DFT results

[r2SCAN+rVV10] tetragonal LuBiO2Cl2 [P4/nmm, tetragonal]: E_f = -2.45 eV atom⁻¹
[r2SCAN+rVV10] La6C2Cl7 [C2/m]: E_f = -1.95 eV atom⁻¹
[QSGW] montroydite (mercuric oxide): theoretical energy band gap = 3.09 eV [experimental value: band gap 2.19 eV (photoconductivity)]
[PBE] Cs2Au2Hg [P-4m2]: net magnetic moment μ = 0.00 μB/atom
[r2SCAN] orthorhombic Tc2MnB3 [Cmcm, orthorhombic]: V/N = 9.5 A^3/atom
[HSE06] monoclinic Cu2TiBr6 [C2/m, monoclinic]: theoretical smallest direct band-gap energy Eg,dir = 1.80 eV
[r2SCAN] cubic Na3Hg [Fm-3m, cubic]: V/N = 27.7 A^3/atom
[r2SCAN] monoclinic Lu4Ag4O9 [Cm, monoclinic]: ρ_calc = 8.48 g/cm3, cohesion energy = 5.48 eV atom⁻¹
[the learned potential PET-OMATPES, at its own relaxed structure and not DFT's] trigonal CsFeUO5 [P-3m1, trigonal]: MLIP-relaxed volume = 18.25 A^3/atom, formation energy from a machine learning potential at its own optimized geometries = -2.537 eV atom⁻¹, energy relative to competing phases from a machine-learning potential at its own optimized geometries = 38 meV/atom
[r2SCAN+rVV10] half-Heusler LiMgBi [F-43m, cubic]: E_f = -0.53 eV atom⁻¹
[HSEsol] tetragonal Be5Ga4B6S20 [I-4, tetragonal]: V/N = 15.9 A^3/atom
[HSE06] trigonal K3Au(N3)2 [P-3m1, trigonal]: theoretical energy band gap = 2.83 eV